DFT results

monoclinic ordered Sn0.125Si0.875 [Pm], under biaxial strain of +1.5% in the (100) plane by revPBE (remark: doubtful: it includes the strain energy of another functional's geometry) => strain energy E_s 2.009 meV atom⁻¹
InP (indium monophosphide) by PW91 => K_0 61 GPa [measured: bulk modulus = 72.5 GPa]
tetragonal MnCoNi6 [P4/mmm], under biaxial strain of +0.8% in the (001) plane by MEAM (force field) => volume 11.2 A^3/atom
monoclinic ordered Ge0.25Si0.75 [P2/m], under biaxial strain of +2.4% in the (001) plane by Tersoff (force field) => strain energy E_s 13.44 meV atom⁻¹, mean in-plane normal stress in the tension-positive convention 4.216 GPa
monoclinic GaB3P4 [Cm] by PBE0 => calculated energy band gap 1.89 eV
orthorhombic ordered Sc0.8Al0.2N [Immm], under biaxial strain of +1.5% in the (001) plane by PBEsol => volume 10.9 A^3/atom
orthorhombic CsAlSeTe [Fmmm] by optB88-vdW => electron effective mass 0.42 m₀
trigonal ordered Ba0.5Sr0.5Mg2P2 [P-3m1] by HSE06@PBE => calculated lowest direct bandgap 2.405 eV
Ge2InSbTe5 [R3m], on the lattice of Ge2BiSbTe5 by LDA (remark: doubtful) => D(E) averaged from about 0.2 eV below to about 0.2 eV above E_F 0.238 states/eV per atom
tetragonal WNbO4 [P-421m] by PBEsol => heat of formation -2.29 eV/atom
BiSc3Se3Te3, free-standing 2D crystal by r²SCAN => calculated lowest direct bandgap 1.521 eV
rhombohedral ordered Ge0.5Si2.5N4 [R-3m] by PET-OMAD-S (machine-learned potential) => volume 8.6 A^3/atom
hexagonal Li5AgTe3 [P-62m] by PBE (remark: doubtful: it includes the strain energy of another functional's geometry) => heat of formation -0.66 eV/atom
SrSnTi2Se6 [P4/mmm], at 3 GPa by PBE (remark: doubtful) => D(E) averaged from about 0.2 eV below to about 0.2 eV above E_F 0.352 states/eV per atom
cubic ordered BaZr0.5Ti0.5O3 [Fm-3m], uniaxial strain ε = -0.5% along [001] by PET-MAD-S 1.6 (machine-learned potential) => strain energy E_s 0.276 meV atom⁻¹, uniaxial tensile stress (negative in compression) -1.323 GPa
Hf3Si3N8 [C2], at 5 GPa by HSE06@PBE => calculated lowest direct bandgap 3.030 eV